| Crystal | Symmetry | Case | Theory | Remark | Result |
|---|---|---|---|---|---|
| Ca2MgAg3 | P-3m1 | - | r2SCAN+SOC | - | DOS within ~0.4 eV of EF 0.498 states/eV per atom |
| Ti2O3 | Immm, No. 71 | N dopant on an O site (site 1 of 2), site fraction 1/27 | LDA | - | DOS within ~0.4 eV of EF 0.509 states/eV per atom |
| RhCo2Ni3Al6 | Amm2, No. 38 | neutral Co antisite on the Al site (next to 6 Al, 4 Co, 2 Ni and 2 Rh), calculated in a cell of 24 atoms | HSE06 | doubtful: the cells may be in different spin or electronic states, so their differences needn't come from the stated change | DOS within ~0.4 eV of EF 0.236 states/eV per atom |
| Au3Sn2Bi | P21/m | - | HSE06 | - | DOS within ~0.4 eV of EF 0.363 states/eV per atom |
| Ti3TaC2N2 | R-3m, No. 166 | neutral vacancy on the Ti sublattice (next to 6 N), calculated in a cell of 32 atoms | r2SCAN+SOC | - | DOS within ~0.4 eV of EF 0.278 states/eV per atom |
| SrPt3Si2 | P6/mmm, No. 191 | Sb dopant on a Si site, with 16.7% antimony | LDA | - | DOS within ~0.4 eV of EF 0.487 states/eV per atom |
| ScNi5Ga7 | C2, No. 5 | neutral vacancy on the Ga sublattice (next to 7 Ga, 6 Ni and 1 Sc), calculated in a cell of 26 atoms | r²SCAN | doubtful: the average over energy may be far from the value at the Fermi level itself, and can even change the other way | DOS within ~0.4 eV of EF 0.431 states/eV per atom |
| Zr10Ga3Bi3 | P-62m, No. 189 | Ta dopant on a Zr site (next to 3 Bi, 3 Ga and 2 Zr), with 5% tantalum | r²SCAN | - | DOS within ~0.4 eV of EF 0.583 states/eV per atom |
| Hf2Ni2Si3 | P21/m | neutral Ni interstitial, 28-atom cell | PBEsol | - | DOS within ~0.4 eV of EF 0.402 states/eV per atom |
| TiPdSi2 | P4/mmm | Ga substituting for Pd, 25% Ga | r²SCAN | doubtful: this method may have relaxed the cell to another structure than the given one | DOS within ~0.4 eV of EF 0.441 states/eV per atom |
| Fe2Si3 | P-3m1, No. 164 | neutral Si antisite on the Fe site, calculated in a cell of 30 atoms | LDA | - | DOS within ~0.4 eV of EF 0.437 states/eV per atom |
| Mg6YTi | P4/mmm, No. 123 | neutral Y antisite on the Mg site (site 2 of 2), calculated in a cell of 32 atoms | HSE06 | - | DOS within ~0.4 eV of EF 0.490 states/eV per atom; DOS spin polarization near EF -10.91 %; net magnetic moment of the simulation cell (spin only) 10.51 μ_B; largest local spin magnetic moment μ_spin 1.886 μ_B |
| Hf3Ta2NbC6 | P-3m1, No. 164 | Sc dopant on a Hf site (site 2 of 2), site fraction 1/9 | vdW-DF2 | - | DOS within ~0.4 eV of EF 0.297 states/eV per atom |
| ZrNi6Al | P4/mmm, No. 123 | Cu dopant on a Ni site (next to 4 Al and 8 Ni), site fraction 1/24 | PBEsol | - | DOS within ~0.4 eV of EF 0.662 states/eV per atom |
| BaCaCuAl | R3m, No. 160 | In dopant on an Al site, site fraction 1/7 | HSE06 | - | DOS within ~0.4 eV of EF 0.750 states/eV per atom |
| Sc2AsSe | P4/mmm, No. 123 | neutral vacancy on the Se sublattice, calculated in a cell of 32 atoms | r2SCAN+SOC | - | DOS within ~0.4 eV of EF 0.412 states/eV per atom |